Computed values

crystal & space group & theory & result \\
\hline
Au2Ge2Bi & I4/mmm & DFT (r2SCAN) & mean Au Bader volume 22.6 Å^3; mean Ge Bader volume 17.3 Å^3; mean Bi Bader volume 26.7 Å^3 \\
Au1 Ga2 Sc1 & No. 123 & DFT (r2SCAN) & mean Sc Bader volume 10.9 Å^3; mean Au Bader volume 23.7 Å^3; mean Ga Bader volume 17.4 Å^3 \\
F6 Mg1 Mn1 Sn1 & No. 149 & r2SCAN+U & mean Mg Bader volume 4.5 Å^3; mean Mn Bader volume 10.1 Å^3; mean Sn Bader volume 20.2 Å^3; mean F Bader volume 15.6 Å^3 \\
Br1 In1 Te1 & No. 14 & r2SCAN+rVV10 & mean In Bader volume 22.2 Å^3; mean Te Bader volume 41.1 Å^3; mean Br Bader volume 40.7 Å^3 \\